DFT results

* Ca3Ag3PBi2 in P-6: PET-OMat-S (machine-learned potential) (remark: without LO-TO splitting) highest zone-center phonon frequency 223 cm⁻¹
* InSbSe3 in R3m: rVV10 (remark: without LO-TO splitting) highest zone-center phonon frequency 191 cm⁻¹